BiSrTe (space group Pmn21) by DFT-r2SCAN (remark: the crystal is unstable) → reaction energy for loss of tellurium as a solid 1.58 eV/atom
RuTeTh (space group F-43m) by DFT-r2SCAN (remark: the crystal is unstable) → reaction energy for loss of tellurium as a solid 1.00 eV/atom